First-principles data

| Compound | Case | Method | Remark | BDE at 0 K [eV] |
|---|---|---|---|---|
| gas-phase dissociation Fe(CO)4(CNMe) → Fe(CO)4 + CNMe | CNMe: methyl isocyanide | r2SCAN-D4//ωB97X-D3(BJ) | not checked against measurements; the double hybrid and the other functionals disagree; a ground state's spin is unsure | 2.06 |
| the gas-phase dissociation GeH2(OMe) → GeH(OMe) + H | - | CCSD(T)//ωB97X-D3(BJ) | not checked against measurements | 1.75 |
| gas-phase dissociation TaCl4(OPh) → TaCl3(OPh) + Cl | - | B2GP-PLYP-D3(BJ)//ωB97X-D3(BJ) | not checked against measurements | 4.03 |
| the gas-phase dissociation iPrCpH → C8H11 (SMILES C[C](C)C1=CC=CC1) + H | parent molecule: 1-isopropylcyclopentadiene | r2SCAN-D4//ωB97X-D3(BJ) | not checked against measurements | 2.90 |
| removal of one hydrogen atom from an isolated GeH3I molecule to leave GeH2I | - | ωB97M-V//ωB97X-D3(BJ) | not checked against measurements | 3.41 |
| gas-phase dissociation EtC≡CEt → CH3CHCCCH2CH3 + H | parent molecule: 3-hexyne | CCSD(T)//ωB97X-D3(BJ) | not checked against measurements | 3.75 |
| removal of one hydrogen atom from an isolated AlH2(AsH3) molecule to leave AlH(AsH3) | - | B2GP-PLYP-D3(BJ)//ωB97X-D3(BJ) | not checked against measurements | 2.29 |
| the gas-phase dissociation CFClI → CFCl + I | - | PBE0-D3(BJ)//ωB97X-D3(BJ) | not checked against measurements | 1.53 |